Calculations on the band of the Hf-O stretch of OH bonded to Hf (mixed with the bend of OH bonded to Hf; 2 modes per cell) at the reacting site before the step O-H* + HfCl4 → O-HfCl3* + HCl on amorphous HfO2 surface model (OH coverage = 6.7 nm⁻²) (1.2 nm² cell) with rev-vdW-DF2 (remark: one small patch, and a learned potential made the glass) yield a mean length of the bonds involved in the stretch of 2.023 Å.
Calculations on solid Os(C6H8)(C6H6) (C6H8 has SMILES C1=CCCC=C1) (molecular crystal, space group P212121, 4 formula units per primitive cell, hypothetical packing copied from the Ru analogue) with PBE0-D4//rev-vdW-DF2 (remark: the same calculation in rev-vdW-DF2 missed its lab check on differences between like compounds; melting and decomposition are ignored; this method overstates metal-organics' vapor pressures, on average over tenfold) yield a base-10 logarithm of the vapor pressure in Pa at 25 °C of 0.5, a base-10 logarithm of the vapor pressure in Pa at 50 °C of 1.7, a base-10 logarithm of the vapor pressure in Pa at 100 °C of 3.6, a base-10 logarithm of the vapor pressure in Pa at 150 °C of 5.0 and a temperature at which the vapour pressure of the solid reaches 1 Torr of 333 K.
Calculations on the band of the Ru-C stretch of CH bonded to two C, Pt and Ru (mixed with the skeletal bend at CH bonded to two C, Pt and Ru; 2 modes per cell) at the reacting site after the step Pt(MeCp)Me3 → C9H15Pt* + H* (Pt(MeCp)Me3 dissociates at a C-H bond of the ring's methyl) on bare Ru(0001) (1.0 nm² cell) with DFT (PBEsol) (remark: the product may have lower forms) yield a mean length of the bonds involved in the stretch of 2.209 Å.
With ωB97M-V//ωB97X-D3(BJ), we obtain for the gas-phase dissociation P(iPr)3 → P(iPr)2 + iPr (remark: not checked against measurements) a bond dissociation energy D_0 of 2.81 eV.